HfNbO4 (#119) / AM05 / lowest zone-center optical phonon frequency (negative if imaginary) 125.0 cm-1
RbNa2P (#225) / PBEsol / lowest zone-center optical phonon frequency (negative if imaginary) 105.3 cm-1 / double refraction (ne − no) 0.000
MgLaGa2 (P4/mmm) / optPBE-vdW / lowest zone-center optical phonon frequency (negative if imaginary) 48.41 cm-1
HfPd5 (#65), on the lattice of VPd5 / r2SCAN / lowest zone-center optical phonon frequency (negative if imaginary) 123.6 cm-1
Ag5Cu3 (P4/mmm), +1.5% uniaxial strain along [110], other dimensions held / PET-OMat-S (machine-learned potential) / lowest zone-center optical phonon frequency (negative if imaginary) 43.15 cm-1
Ta3Cr (#123), -2% biaxial strain in the (100) plane / HSE06 / lowest zone-center optical phonon frequency (negative if imaginary) 68.40 cm-1
delta-Al3Ni2, -1% uniaxial strain along [11-20] / MACE-MPA-0 (machine-learned potential) / lowest zone-center optical phonon frequency (negative if imaginary) 181.5 cm-1
Sr2InSi (#38) / PBEsol / lowest zone-center optical phonon frequency (negative if imaginary) 83.95 cm-1
YOs2P2 (#139) / HSE12s / lowest zone-center optical phonon frequency (negative if imaginary) 89.94 cm-1
HfSe2 (#166), on the lattice of TiSe2 / r2SCAN+rVV10 / lowest zone-center optical phonon frequency (negative if imaginary) 109.0 cm-1
MgSc2Pd3 (#123), +1.2% uniaxial strain along [110] / r2SCAN / lowest zone-center optical phonon frequency (negative if imaginary) 79.00 cm-1
CuAlSTe (#9) / PBEsol / lowest zone-center optical phonon frequency (negative if imaginary) 68.93 cm-1 / average ε∞ 8.844 / orientationally averaged refractive index in the long-wavelength limit 2.974
Ni2Cd3 (#164) / HSE06 / lowest zone-center optical phonon frequency (negative if imaginary) 93.12 cm-1
BiSbTe3 (P2/m), at 1.5 GPa / rVV10 / lowest zone-center optical phonon frequency (negative if imaginary) 36.94 cm-1
cinnabar-type HgO / HSE06+D3 / lowest zone-center optical phonon frequency (negative if imaginary) 35.52 cm-1
ordered Ba0.25Ca0.75Ge2 (#155), -4.5% uniaxial strain along [0001], other dimensions held / r2SCAN / lowest zone-center optical phonon frequency (negative if imaginary) -49.00 cm-1